First-principles data

Within PET-OMat-S (machine-learned potential), the (110) facet of TiIr8 (I4/mmm, no. 139) (5.7 Å film) is found to have a surface formation energy of 2.60 J m-2.
GeBiSbTe4 (Cm, no. 8) was studied in DFT-LDA (remark: doubtful: it includes the strain energy of another functional's geometry), where its formation energy per atom equals -0.12 eV atom⁻¹.
Within r2SCAN meta-GGA, LaRh2Si2 (Fmmm, no. 69) is found to have a volume of 17.6 Å^3/atom.
Within r2SCAN+rVV10, Sn3Pt2S10 (C2/m, no. 12) is found to have a volume of 21.9 Å^3/atom.